Calculations on an O atom (bonded to 1 In and 2 Zn; 3.48 Å from the defect) at interstitial H (charge +1; as a hydroxyl; nearest metals In at 2.6 Å, In at 2.6 Å, In at 3.0 Å, Ga at 3.0 Å and Zn at 3.3 Å) in low-density amorphous InGaZnO₄ (4.75 g/cm³) with HSE06 on r²SCAN geometries (remark: such values missed their lab check; a learned potential made the glass) yield a nuclear quadrupole coupling constant C_Q of ¹⁷O of -3.76 MHz.